{"compound": "Nb2V3Mo3", "space_group": "Pmm2, orthorhombic", "method": "DFT-PBEsol", "calculated band gap [eV]": 0.00}
{"compound": "CuAlTe2", "system": "two-dimensional structure, +6% uniaxial strain in its plane, at right angles to a shortest lattice vector", "method": "DFT-PBEsol", "calculated band gap [eV]": 0.47}
{"compound": "InAlAsSb", "space_group": "R3m, rhombohedral", "system": "-3.6% biaxial strain in the (0001) plane, other dimensions held", "method": "PBE0", "calculated band gap [eV]": 1.39}
{"compound": "SnSiO4", "space_group": "P21", "system": "at 6 GPa", "method": "WC", "calculated band gap [eV]": 2.21}